First-principles data

Calculations on VFePd₄ (Cmmm) with PBEsol+DMFT yield a maximum dynamically screened moment of a d shell in the paramagnetic state of 2.274 μB and a highest instantaneous on-site magnetic moment of the d electrons of 2.614 μB.
With PBEsol+DMFT, we obtain for NbTiPt₆ (P4/mmm) a maximum dynamically screened moment of a d shell in the paramagnetic state of 0.290 μB, a highest instantaneous on-site magnetic moment of the d electrons of 1.716 μB and a m*/m_band of 1.161.
Calculations on Ba₂SrFe₃O₉ (P-3m1) with PBEsol+DMFT yield a maximum dynamically screened moment of a d shell in the paramagnetic state of 3.820 μB and a highest instantaneous on-site magnetic moment of the d electrons of 3.974 μB.
With PBEsol+DMFT, we obtain for VIrSe₄ (C2/m) a maximum dynamically screened moment of a d shell in the paramagnetic state of 1.065 μB, a highest instantaneous on-site magnetic moment of the d electrons of 2.034 μB and a m*/m_band of 1.798.
Calculations on TaTiCo₂ (P4/mmm) (-1.5% uniaxial strain along [001]) with PBEsol+DMFT yield a maximum dynamically screened moment of a d shell in the paramagnetic state of 0.418 μB, a highest instantaneous on-site magnetic moment of the d electrons of 1.616 μB and a m*/m_band of 1.545.
With PBEsol+DMFT, we obtain for PtTi (P4/mmm) a maximum dynamically screened moment of a d shell in the paramagnetic state of 0.257 μB, a highest instantaneous on-site magnetic moment of the d electrons of 1.627 μB and a m*/m_band of 1.267.
With PBEsol+DMFT, we obtain for Pt₄NiCu₅ (C2/m) a maximum dynamically screened moment of a d shell in the paramagnetic state of 0.448 μB, a highest instantaneous on-site magnetic moment of the d electrons of 1.045 μB and a m*/m_band of 1.361.
Calculations on Fe₄Co₃PdB₄ (Amm2) with PBEsol+DMFT yield a maximum dynamically screened moment of a d shell in the paramagnetic state of 1.337 μB, a highest instantaneous on-site magnetic moment of the d electrons of 2.146 μB and a m*/m_band of 2.416.
Calculations on Fe₂RuAl₃ (P4/mmm) with PBEsol+DMFT yield a maximum dynamically screened moment of a d shell in the paramagnetic state of 1.065 μB, a highest instantaneous on-site magnetic moment of the d electrons of 1.930 μB and a m*/m_band of 2.414.
Calculations on tetracobalt nitride (Pm-3m) with PBEsol+DMFT yield a maximum dynamically screened moment of a d shell in the paramagnetic state of 1.728 μB and a highest instantaneous on-site magnetic moment of the d electrons of 1.916 μB.
Calculations on NiAs-type MoN (P63/mmc) (+5.4% shear strain between [11-20] and [1-100]) with PBEsol+DMFT yield a maximum dynamically screened moment of a d shell in the paramagnetic state of 0.121 μB, a highest instantaneous on-site magnetic moment of the d electrons of 1.662 μB and a m*/m_band of 1.130.
Calculations on CoTi₂S₄ (C2/m) (at 6 GPa) with PBEsol+DMFT yield a maximum dynamically screened moment of a d shell in the paramagnetic state of 0.640 μB, a highest instantaneous on-site magnetic moment of the d electrons of 1.534 μB and a m*/m_band of 1.785.
Calculations on V₃SnGe₅ (C2) with PBEsol+DMFT yield a maximum dynamically screened moment of a d shell in the paramagnetic state of 0.363 μB, a highest instantaneous on-site magnetic moment of the d electrons of 1.950 μB and a m*/m_band of 1.339.
Calculations on CrNi (Pm-3m) with PBEsol+DMFT yield a maximum dynamically screened moment of a d shell in the paramagnetic state of 3.323 μB and a highest instantaneous on-site magnetic moment of the d electrons of 3.616 μB.
With PBEsol+DMFT, we obtain for Fe₅Ga₂Si (I4/mmm) (+0.75% biaxial strain in the (001) plane) a maximum dynamically screened moment of a d shell in the paramagnetic state of 2.128 μB and a highest instantaneous on-site magnetic moment of the d electrons of 2.469 μB.
Calculations on Mg₂Sc₂Co (I4/mmm) (at 4 GPa) with PBEsol+DMFT yield a maximum dynamically screened moment of a d shell in the paramagnetic state of 0.363 μB, a highest instantaneous on-site magnetic moment of the d electrons of 1.435 μB and a m*/m_band of 1.341.